crystal	case	theory	remark	full width at half maximum of the emission band at 0 K for hole capture at charge +2 [eV]
monoclinic hafnia	V_{O}–F_{O}, first O site 3-coordinate by Hf, mean 2.08 Å, second O site 3-coordinate by Hf, mean 2.08 Å, spin-only moments 0 μB (charge +3) and 1 μB (charge +2)	HSE06	the pair isn't bound at some charges; the host also self-traps holes; such values missed their lab check	0.52